Computed values

Within DD-RSH-CAM, Sn2TaNbO7 (Cm) (+3% uniaxial strain along [001], other dimensions held) is found to have a calculated smallest direct gap of 3.423 eV.

Au<sub>2</sub>HgGeTe<sub>4</sub> (I-42m, No. 121) was studied in MACE-MPA-0 (machine-learned potential), where its volume equals 33 Å³ per atom.

Within r2SCAN, Y<sub>2</sub>Ag<sub>2</sub>Ga (Cmmm, No. 65) is found to have a formation energy of -0.4 eV per atom.

InAl3BP5 (R3m) was studied in r2SCAN, where its hole mass (harmonic mean over directions) equals 0.362 m_e.

DyGeTe<sub>3</sub> (P-31m, No. 162) was studied in rVV10, where its magnetic moment equals 1.0 μB per atom.

VNb<sub>6</sub>In (Pm-3, No. 200) was studied in r2SCAN, where its density of states within about 0.2 eV of the Fermi level equals 0.970 states/eV per atom.

YV<sub>2</sub>Ga<sub>2</sub> (I4/mmm, No. 139) was studied in HSE06, where its density of states within about 0.2 eV of the Fermi level equals 0.738 states/eV per atom.

Within r2SCAN, ScAl<sub>2</sub>N<sub>3</sub> (P-6m2, No. 187) (uniaxial strain ε = -1.5% along [1-100]) is found to have a volume of 11 Å³ per atom.

Within r2SCAN+SOC, PtGe2 (Pnnm) (+2% biaxial strain in the (001) plane, other dimensions held) is found to have a density of states within about 0.2 eV of the Fermi level of 0.363 states/eV per atom.

B1 LaSb was studied in PBEsol, where its lattice constant a equals 6.450 Å, its density equals 6.453 g/cm³, its mean distance to the nearest neighbour equals 3.225 Å and its mean distance from Sb to its 6 nearest neighbours equals 3.225 Å. As measured, it has a = 6.49 Å (rock salt).

rhombohedral BaSnF₆ (R-3m, no. 166) was studied in HSE06, where its calculated smallest direct gap equals 7.605 eV.

Within PBEsol, Sr<sub>2</sub>SH<sub>2</sub> (P-3m1, No. 164) is found to have an electron effective mass of 0.58 electron masses.

NiNbAl<sub>2</sub> (P4/mmm, No. 123) was studied in PBEsol, where its volume equals 14 Å³ per atom.

ordered Ga<sub>0.5</sub>Al<sub>0.5</sub>P<sub>0.75</sub>As<sub>0.25</sub> (P3m1, No. 156) was studied in PBEsol, where its calculated band gap equals 1.1 eV.

Within PBEsol, BiScF<sub>6</sub> (R-3, No. 148) is found to have a calculated smallest direct gap of 5.322 eV.

Within PBEsol, K<sub>2</sub>ZnSnSeTe<sub>3</sub> (Cm, No. 8) is found to have a volume of 34 Å³ per atom.

Be3ZnSeTe3 (Pm) (-2% biaxial strain in the (100) plane) was studied in GFN1-xTB (tight binding), where its volume equals 21 Å³ per atom.

Within HSE06, Cr2Co (Fd-3m) (-0.5% biaxial strain in the (111) plane) is found to have a volume of 11 Å³ per atom.

ordered CaTiSn<sub>0.5</sub>Si<sub>0.5</sub>O<sub>5</sub> (C2, No. 5) was studied in r2SCAN+D3(BJ)-ATM, where its formation energy equals -3.0 eV per atom.

Within rMS-RPBEl, GePTe3 (R-3) (remark: doubtful: it includes the strain energy of another functional's geometry) is found to have a formation energy of 0.1 eV per atom.

BaTa<sub>2</sub>O<sub>6</sub> (P-31m, No. 162) (+3% (11-20) biaxial strain, out-of-plane dimension fixed) was studied in HISS, where its calculated band gap equals 6.7 eV. As measured, unstrained BaTa2O6 (orthorhombic) has a band gap of 4.1 eV.

Within PET-OMat-S (machine-learned potential), V<sub>2</sub>Zn<sub>5</sub>Pt (C222, No. 21) is found to have a lowest optical phonon at the zone centre (negative if imaginary) of 49.89 cm⁻¹.

Within MACE-MPA-0 (machine-learned potential), Fe<sub>4</sub>Pd<sub>5</sub> (I4/mmm, No. 139) is found to have a volume of 14 Å³ per atom.

Within r2SCAN+D3(BJ), ordered Mg<sub>0.75</sub>Cd<sub>0.25</sub>At<sub>2</sub> (I-42m, No. 121) (remark: doubtful) is found to have a hole mass (harmonic mean over directions) of 1.314 m_e.